DD-PBE0 on HSE06 geometries gives a nearest-neighbor Ti_Hf–Al_Hf pair in monoclinic hafnium oxide (P2₁/c) (charge 0, spin 1/2, about C1 symmetry, nucleus: O with 1 Ti at 1.89 Å and 2 Hf at 2.12 to 2.21 Å, 2.65 Å from the atom with the most spin) (remark: a lower, rearranged state exists; the sign means little, as η is near 1) an oxygen-17 quadrupole coupling constant (QCC) of 1.96 MHz.